Calculated properties

PBE0 predicts that Mg2Zn2Br3Cl5 in P1 (remark: doubtful: it includes the strain energy of another functional's geometry) has a MgZnCl₄–MgZnBr₄ mixing energy (C2/m endmembers as reference) of 6.777 meV atom⁻¹.